compound & symmetry & case & functional & remark & result \\
\hline
Ti & P6_3/mmc, No. 194 & Cl–vacancy complex, Cl next to 5 Ti, including the vacancy's formation, Cl taken from HCl with release of H2 & PBEsol on rescaled r²SCAN geometries & not checked against measurements & E_sol (no ZPE) 1.34 eV; heat of solution with the ZPE correction calculated in r2SCAN 1.34 eV \\
Mo & Im-3m & cleavage through a sheet of Fe on Mo sites in the (100) plane, 2.52 Fe per nm² or 1 per 4 primitive cells of the plane, neutral cell, cut between atomic planes 1.58 Å apart & RPBE on rescaled r²SCAN geometries & not checked against measurements; may be of another magnetic state; not fully relaxed & relaxed work of separation W_sep (both surfaces combined) 5.59 J/m² \\
O vacancy near the interface of SiO2 on Si3N4 (model 2) & - & 1.3 Å into the amorphous SiO2 from interface 1, at a site bonded to 2 Si & HISS & one site in one model; includes a wider rearrangement of the stack; the same calculation in HSE06 missed its lab check & effective electron correlation energy, U_eff, of the defect in charge state -1 0.59 eV \\
O–O-preserving pathway for Ta–N cleavage by H2O2(aq) in a TaO(OH)2-NHTaO(OH)2 cluster representing the oxidized surface of tantalum nitride & - & 3 further explicit waters, etchant at 1 mol/L, a path on which the metal first binds the new group & PBE0-D3(BJ)/SMD//B3LYP-D4 & this method missed its lab check; includes the metal's uptake of water; the metal may hold too few waters; forms with a further bridge, which can be much lower, were left out & ΔG(separated reactants → reactant complex) at 25 °C -83.9 kJ/mol; free energy of the Ta–O bond-forming transition state TS1 relative to the isolated reactants at 25 °C -74.6 kJ/mol; Gibbs free energy at 25 °C of intermediate Int1 (after the metal binds a new ligand other than water, before bond cleavage) referenced to the infinitely separated reactants -86.5 kJ/mol; ΔG of the second intermediate vs. separated reactants (bond intact, new ligand other than H2O on the metal, 25 °C) -86.9 kJ/mol \\
Fe monomer at a close-packed step on Au(100) & - & - & transition-state theory on PBEsol with r²SCAN+rVV10's prefactor & the same calculation in r2SCAN+rVV10 missed its lab check on barriers; the prefactor is assumed, and may be tenfold off & kex,down per path (T = 25 °C) 2.8e+07 s⁻¹; kex,down per path (T = 100 °C) 3.2e+08 s⁻¹; kex,down per path (T = 250 °C) 5e+09 s⁻¹; kex,down per path (T = 400 °C) 2.3e+10 s⁻¹ \\
TiN(111), with a full layer of O in the places of the next N, and H on one O in three & - & N atom (in C11H24HfN3, which has no bond to the surface; bonded to 2 C and Hf; one of 2 alike) of reacted HfCp(NMe2)3 (turned into C11H24HfN3 (with H from the slab, with no bond to the surface)), coverage 0.62 per nm² & r²SCAN on r²SCAN+rVV10 geometries & an idealized termination; other products may be lower & ground-state Bader charge of N -1.28 e; peak-to-peak variation of the initial-state nitrogen 1s shift among like atoms 0.12 eV \\
aqueous germanium–germanium bond oxidation in the Ge(OH)2F–GeH3 cluster model of Ge with peracetic acid as the oxidant & - & 3 further explicit waters, etchant at 1 mol/L, multistep oxidation & PBE0-D3(BJ)/SMD//B3LYP-D4 & this method missed its lab check; ωB97M-V's barriers for Ge and SiGe are far above those from measured etch rates & largest free energy barrier at 25 °C measured from the reactants or any preceding minimum 95.0 kJ/mol; log10 k (Eyring, per bond, k in s⁻¹, 25 °C, 1 M etchant) -3.9 \\
adsorbate-free Pd(111) surface & - & ordered monolayer of the phosphonic acid C4H11O3P (R-PO(OH)2 → RPO3H* + ½ H2, R = butyl), 3.81 molecules per nm², 1 per cell & optB88-vdW on rev-vdW-DF2 geometries & not checked against measurements; r2SCAN+rVV10's magnetism here may be an artefact; noisy by about 0.05 eV & work function of the bare surface 5.59 eV \\